| Crystal | Symmetry | Functional | Result |
|---|---|---|---|
| Mo$_2$TaTi$_6$ | C2/m, #12 | DFT-r2SCAN | 3d-projected electron count per Ti site in the occupied bands 2.9; DOS-weighted average of E − E$_F$ over occupied Ti 3d states -1.23 eV; 5d-projected electron count per Ta site in the occupied bands 4.0; DOS-weighted average of E − E$_F$ over occupied Ta 5d states -1.87 eV; 4d-projected electron count per Mo site in the occupied bands 5.6; DOS-weighted average of E − E$_F$ over occupied Mo 4d states -1.80 eV |
| Au$_2$Ga$_2$Ni$_3$ | R$\bar{3}$m, #166 | DFT-r2SCAN | 4p-projected electron count per Ga site in the occupied bands 2.5; DOS-weighted average of E − E$_F$ over occupied Ga 4p states -4.15 eV |
| C$_{14}$H$_{26}$Cl$_8$Cu$_2$N$_4$O$_2$ | P$\bar{1}$, #2 | r2SCAN+rVV10 | 2p-projected electron count per N site in the occupied bands 3.3; occupied N 2p band center relative to the valence band maximum -7.47 eV; 1s-projected electron count per H site in the occupied bands 0.6; occupied H 1s band center relative to the valence band maximum -6.55 eV; 3d-projected electron count per Cu site in the occupied bands 9.3; occupied Cu 3d band center relative to the valence band maximum -1.97 eV |
| BaSrCa2Au4 | R-3m | DFT-r2SCAN | 5p-projected electron count per Ba site in the occupied bands 6.0; DOS-weighted average of E − E$_F$ over occupied Ba 5p states -14.06 eV; 5d-projected electron count per Au site in the occupied bands 9.9; DOS-weighted average of E − E$_F$ over occupied Au 5d states -4.67 eV |
| Al$_3$PdSc$_3$Si$_2$ | P$\bar{6}$2m, #189 | DFT-r2SCAN | 3p-projected electron count per Si site in the occupied bands 3.2; DOS-weighted average of E − E$_F$ over occupied Si 3p states -3.48 eV |
| K$_2$Pt$_3$S$_6$U | Fmmm, #69 | DFT-r2SCAN | 3p-projected electron count per K site in the occupied bands 6.0; occupied K 3p band center relative to the valence band maximum -14.45 eV; 5d-projected electron count per Pt site in the occupied bands 8.6; occupied Pt 5d band center relative to the valence band maximum -3.36 eV; 6d-projected electron count per U site in the occupied bands 2.5; 5f-projected electron count per U site in the occupied bands 2.8 |
| La2NiAs | Cmcm | r2SCAN+rVV10 | 5d-projected electron count per La site in the occupied bands 2.1; DOS-weighted average of E − E$_F$ over occupied La 5d states -2.14 eV; 4f-projected electron count per La site in the occupied bands 0.2; DOS-weighted average of E − E$_F$ over occupied La 4f states -1.84 eV; 3d-projected electron count per Ni site in the occupied bands 8.9; DOS-weighted average of E − E$_F$ over occupied Ni 3d states -1.74 eV |
| CuAgAuGa | F-43m | DFT-r2SCAN | 4s-projected electron count per Ga site in the occupied bands 1.4; DOS-weighted average of E − E$_F$ over occupied Ga 4s states -7.09 eV; 4p-projected electron count per Ga site in the occupied bands 2.7; DOS-weighted average of E − E$_F$ over occupied Ga 4p states -3.94 eV |
| C$_8$H$_{12}$Cl$_6$N$_6$O$_2$Sn | P$\bar{1}$, #2 | r2SCAN+rVV10 | 3p-projected electron count per Cl site in the occupied bands 5.5; occupied Cl 3p band center relative to the valence band maximum -1.59 eV |
| C$_6$H$_{12}$Ga$_4$O$_{18}$P$_6$ | P$\bar{1}$, #2 | r2SCAN+rVV10 | 2p-projected electron count per C site in the occupied bands 3.4; occupied C 2p band center relative to the valence band maximum -3.75 eV; 3p-projected electron count per P site in the occupied bands 1.3; occupied P 3p band center relative to the valence band maximum -5.03 eV; 2p-projected electron count per O site in the occupied bands 5.0; occupied O 2p band center relative to the valence band maximum -2.70 eV |
| C$_2$NiSc | P4/nmm, #129 | DFT-r2SCAN | 3d-projected electron count per Sc site in the occupied bands 1.8; DOS-weighted average of E − E$_F$ over occupied Sc 3d states -3.44 eV; 3d-projected electron count per Ni site in the occupied bands 8.8; DOS-weighted average of E − E$_F$ over occupied Ni 3d states -2.52 eV; 2p-projected electron count per C site in the occupied bands 3.3; DOS-weighted average of E − E$_F$ over occupied C 2p states -5.39 eV |
| Ba$_2$GePd$_6$Te | C2/m, #12 | DFT-r2SCAN | 5p-projected electron count per Ba site in the occupied bands 6.0; DOS-weighted average of E − E$_F$ over occupied Ba 5p states -13.72 eV; 4d-projected electron count per Pd site in the occupied bands 9.5; DOS-weighted average of E − E$_F$ over occupied Pd 4d states -2.82 eV; 4s-projected electron count per Ge site in the occupied bands 1.4; DOS-weighted average of E − E$_F$ over occupied Ge 4s states -9.42 eV |
| Hf2Cu2In | P4/mbm | DFT-r2SCAN | 5d-projected electron count per Hf site in the occupied bands 3.2; DOS-weighted average of E − E$_F$ over occupied Hf 5d states -2.39 eV; 3d-projected electron count per Cu site in the occupied bands 9.6; DOS-weighted average of E − E$_F$ over occupied Cu 3d states -3.90 eV; 5s-projected electron count per In site in the occupied bands 1.1; DOS-weighted average of E − E$_F$ over occupied In 5s states -6.58 eV |
| SmNi4Sn2 intermetallic | I4/mcm, #140 | DFT-r2SCAN | 5p-projected electron count per Sn site in the occupied bands 3.1; DOS-weighted average of E − E$_F$ over occupied Sn 5p states -3.63 eV |
| Ag2AuAl | C2/m | DFT-r2SCAN | 4d-projected electron count per Ag site in the occupied bands 9.8; DOS-weighted average of E − E$_F$ over occupied Ag 4d states -5.27 eV; 5d-projected electron count per Au site in the occupied bands 9.7; DOS-weighted average of E − E$_F$ over occupied Au 5d states -5.05 eV; 3p-projected electron count per Al site in the occupied bands 2.6; DOS-weighted average of E − E$_F$ over occupied Al 3p states -4.03 eV |
| AlHf$_4$N$_2$Sn | P$\bar{6}$m2, #187 | DFT-r2SCAN | 5p-projected electron count per Sn site in the occupied bands 2.7; DOS-weighted average of E − E$_F$ over occupied Sn 5p states -4.04 eV; 2p-projected electron count per N site in the occupied bands 4.0; DOS-weighted average of E − E$_F$ over occupied N 2p states -5.95 eV |